DFT results

| Compound | Symmetry | Method | Enthalpy of formation [eV atom⁻¹] |
|---|---|---|---|
| ZrAl3-type Pd₃In | I4/mmm, No. 139 | r²SCAN | -0.50 |
| monoclinic BiAlO₃ | C2/c, No. 15 | r²SCAN | -2.25 |
| tetragonal ErPaN₂Se | I4mm, No. 107 | r²SCAN | -2.06 |
| orthorhombic AgAl₁₁O₁₇ | Cmcm, No. 63 | r²SCAN | -3.11 |
| rhombohedral NaScTe₂ | R-3m, No. 166 | r²SCAN+rVV10 | -1.41 |
| orthorhombic Zr₂Au₃Ga | Fmmm, No. 69 | r²SCAN | -0.61 |
| triclinic C₄H₇ON | P-1, No. 2 | r²SCAN+rVV10 | -0.31 |
| Ca5Mg | P4/mmm | r²SCAN | -0.02 |
| HfCuGaGe | P4/nmm | r²SCAN | -0.38 |
| orthorhombic Ti₂TaC₃ | Pnma, No. 62 | r²SCAN | -0.95 |
| monoclinic NiP₅O₁₄ | P2₁/c, No. 14 | r²SCAN+U | -2.11 |
| tetragonal SrPt₂ZnAl | I-4m2, No. 119 | r²SCAN | -0.90 |